Calculated properties

[r²SCAN] N diffusion along the Σ5(210)[001] symmetric tilt GB in bcc Mo (remark: this method missed its lab check): activation energy Q for diffusion parallel to [1-20], incl. any defect formation = 1.75 eV
[r²SCAN] diffusion of Si along the Σ11 (113)[1-10] symmetric tilt GB in fcc Cu (remark: this method missed its lab check): activation energy Q for diffusion parallel to [1-10], incl. any defect formation = 1.31 eV, activation energy Q for diffusion parallel to [33-2], incl. any defect formation = 1.71 eV, activation energy difference relative to bulk diffusion, along the easiest direction = -0.50 eV, difference between grain-boundary and bulk activation energies plus segregation energy (lowest-barrier direction) = -0.58 eV
[RPBE] W migration in bulk fcc Rh (remark: the same calculation in r2SCAN missed its lab check): activation energy for diffusion (including any defect formation energy) = 3.90 eV
[r²SCAN] O diffusion along the Ir Σ5(001) twist GB (fcc) (remark: this method missed its lab check): activation energy Q for diffusion parallel to [310], incl. any defect formation = 1.70 eV, activation energy Q for diffusion parallel to [-130], incl. any defect formation = 1.70 eV, activation energy difference relative to bulk diffusion, along the easiest direction = -1.17 eV, difference between grain-boundary and bulk activation energies plus segregation energy (lowest-barrier direction) = -2.56 eV
[RPBE] Mg diffusion along the coincidence interface of Cu(001) with TiN(001), matched at 13:9 surface cells, rotated by 33.7°, TiN strained by 1.5% and 1.5% (remark: the same calculation in r2SCAN missed its lab check; an idealized interface): activation energy Q for diffusion parallel to [110], incl. any defect formation = 1.15 eV, activation energy Q for diffusion parallel to [-110], incl. any defect formation = 1.15 eV, activation energy difference relative to bulk diffusion, along the easiest direction = -0.40 eV, difference between grain-boundary and bulk activation energies plus segregation energy (lowest-barrier direction) = -1.00 eV
[RPBE] Ta diffusion along the coincidence interface of Rh(111) with O-terminated α-quartz SiO2(0001), matched at 13:4 surface cells, rotated by 13.9°, SiO2 strained by -1.5% and -1.5% (remark: the same calculation in r2SCAN missed its lab check; an idealized interface; metastable, as the host can rebuild around the defect): activation energy Q for diffusion parallel to [-101], incl. any defect formation = 3.44 eV, activation energy Q for diffusion parallel to [1-21], incl. any defect formation = 3.44 eV, activation energy difference relative to bulk diffusion, along the easiest direction = -0.01 eV, difference between grain-boundary and bulk activation energies plus segregation energy (lowest-barrier direction) = -2.45 eV
[r²SCAN] diffusion of Pt along the Cu(111)–TaN(0001) coincidence boundary, with Ta-terminated WC-type TaN, matched at 4:3 surface cells, rotated by 30°, TaN strained by -0.6% and -0.6% (remark: this method missed its lab check; an idealized interface; may depend on the cell's width): activation energy Q for diffusion parallel to [-101], incl. any defect formation = 1.40 eV, activation energy Q for diffusion parallel to [1-21], incl. any defect formation = 1.40 eV, activation energy difference relative to bulk diffusion, along the easiest direction = -0.91 eV, difference between grain-boundary and bulk activation energies plus segregation energy (lowest-barrier direction) = -1.30 eV
[r²SCAN] Ge interface diffusion at the Ir(111) ∥ α-quartz SiO2(0001) CSL interface (O-terminated), matched at 13:4 surface cells, rotated by 13.9°, SiO2 strained by -0.4% and -0.4% (remark: this method missed its lab check; an idealized interface; metastable, as the host can rebuild around the defect): activation energy Q for diffusion parallel to [-101], incl. any defect formation = 1.67 eV, activation energy Q for diffusion parallel to [1-21], incl. any defect formation = 1.67 eV, activation energy difference relative to bulk diffusion, along the easiest direction = -1.83 eV, difference between grain-boundary and bulk activation energies plus segregation energy (lowest-barrier direction) = -3.83 eV